Calculated properties

Compound & Space group & Theory & Remark & net magnetization [μB per atom] & expt. \\
\hline
calcium dioxide (CaO₂) & Pnnm & r²SCAN+rVV10 & - & 0.00 & - \\
MgZnVO₄ & Imma & r2SCAN & - & 0.00 & - \\
ZrWC₂ & R3̄m & r2SCAN & - & 0.00 & - \\
NbRh₄Sb & I4/mmm & r2SCAN & - & 0.00 & - \\
La₃Bi₅O₁₂ & P1 & r²SCAN+U & - & 0.00 & - \\
molybdenum tetrafluoride oxide (MoOF₄) & I4 & r²SCAN+rVV10 & - & 0.00 & - \\
Rb₃Mg₃CH₃Cl₈ & Pmm2 & r²SCAN+rVV10 & - & 0.00 & - \\
CuIn₂PS₂ & I4̄m2 & r2SCAN & - & 0.00 & - \\
BaTi(PO₄)₂ & C2/m & r2SCAN & - & 0.00 & - \\
Sr₈O₇ & Fm3̄m & r²SCAN+rVV10 & - & 0.00 & - \\
Rb₂Ge₂O₃ & I2₁3 & r2SCAN & - & 0.00 & - \\
LuNi₃B₂ & P6/mmm & r2SCAN & - & 0.00 & - \\
Ca₄TiSn₃O₁₂ & R3c & r2SCAN & - & 0.00 & - \\
MgBe₃Se₄ & Pm & r²SCAN+rVV10 & - & 0.00 & - \\
Heusler Co₂TiAl & Fm3̄m & r2SCAN & - & 0.00 & saturation moment per atom = 0.175 μB (L2_1) \\
Mg₂Al₄B₂O₁₁ & C2/c & r2SCAN & - & 0.00 & - \\
Hf₂N₂Po & P4₂/nmc & r²SCANh & - & 0.00 & - \\
Ni₆OsPt₈Zn & I4/mmm & r2SCAN & - & 0.44 & - \\
Rh2In2Sb & P21/m & r2SCAN & - & 0.00 & - \\
Y₄Ni₁₁In₂₀ & C2/m & r2SCAN & - & 0.00 & - \\
Ba₂₄IrO(BO₂)(BO₃)₇P₇ & Cm & r2SCAN & - & 0.00 & - \\
GdGe₃₉AsTe₇Se₃₂ & P1 & r2SCAN & the magnetic order is undecided & 0.09 & - \\
Sr4Zr3Ti3O16 & C2 & r2SCAN & - & 0.00 & - \\
LaMgPO & P4/nmm & HSE06 & - & 0.00 & - \\
V₂GeAs & P2₁/m & r2SCAN & - & 0.00 & - \\
Ca₃Pd₂C₁₂ & R3̄m & r2SCAN & - & 0.00 & - \\
Mg4Ta6Mo6InGeC9 & Cm & r2SCAN & - & 0.00 & - \\
Ag₄Au₉ & Fm3̄m & r2SCAN & - & 0.00 & - \\
Cs8(NO2)(N3)7 & Pmm2 & r2SCAN & - & 0.00 & - \\
Sc₂GeSe₄ & Fd3̄m & r²SCAN+rVV10 & - & 0.00 & - \\
Sc₂Pd₃Ga & P3̄m1 & r2SCAN & - & 0.00 & - \\
ordered Sr₀.₅Ca₀.₅TiO₃ & R3 & HSE06 & - & 0.00 & - \\